DFT results

Task: estimate the PW91 result for B2 YRh (space group Pm-3m) (at 8 GPa) (remark: without LO-TO splitting).
Answer: maximum zone-center phonon frequency (no LO-TO splitting) 168 cm⁻¹

Task: estimate the DFT-r2SCAN result for a two-dimensional (2D) nanosheet of BiSnSbTe4 (remark: doubtful).
Answer: electron affinity χ 4.29 eV

Task: estimate the optB88-vdW result for TaHf2Y (space group Pmm2, no. 25) (at the lattice parameters of YHf2V).
Answer: density of electronic states g(E) within roughly 0.2 eV on either side of the Fermi level 1.058 states/eV per atom and Fermi-surface average of v_F 2.598 10⁵ m/s

Q: What does SevenNet-0 (machine-learned potential) give for Cu2AgPt (space group C2/m, no. 12)?
A: The G_H is 37.05 GPa, the VRH Young's modulus is 102.0 GPa, the Hill-averaged Poisson ratio is 0.376, the polycrystalline longitudinal elastic wave velocity v_l is 3.901 km/s, the aggregate shear-wave velocity V_S is 1.737 km/s and the Debye characteristic temperature from elastic data is 239.1 K.

Task: estimate the DFT-PBEsol result for CrF3 (space group R-3c) (+2.4% biaxial strain in the (0001) plane).
Answer: strain perpendicular to the (0001) plane -1.525 %

Task: estimate the DFT-PBE result for Cr3La5P (space group P6_3/mcm, no. 193).
Answer: a-axis length 9.409 angstrom and unit-cell parameter c 6.824 angstrom

Task: estimate the DFT-PBEsol result for rock-salt MoC (at the lattice parameters of NbC).
Answer: average nearest-neighbour interatomic distance 2.224 angstrom and average Mo-site bond length (6 nearest neighbors) 2.224 angstrom

Q: What does PET-OMAD-S (machine-learned potential) give for In3Sc2Y3N8 (space group Cm, no. 8) (+3% biaxial strain parallel to (010))?
A: The volume is 13.4 Å³ per atom.

Task: estimate the PET-MAD-S 1.6 (machine-learned potential) result for zircon-type BNbO4 (+3% shear, axes [110] and [001]).
Answer: strain energy E_s 3.784 meV atom⁻¹ and shearing stress (τ) 4.553 GPa

Task: estimate the SevenNet-0 (machine-learned potential) result for HfNiGeSi (space group Pmn21) (remark: doubtful: it relaxed to a cell whose proportions differ from the given one's by over 8%).
Answer: volume 15.8 Å³ per atom

Q: What does PBE+D3(BJ) give for NbV3S4Se4 (space group P3m1)?
A: The mass per unit volume is 5.180 g/cm3, the average nearest-neighbour interatomic distance is 2.432 angstrom, the a-axis length is 3.260 angstrom, the unit-cell parameter c is 24.02 angstrom and the average V-site bond length (6 nearest neighbors) is 2.441 angstrom.

Task: estimate the DFT-r2SCAN result for Pt5InSi (space group P4/mmm).
Answer: E_form -0.60 eV per atom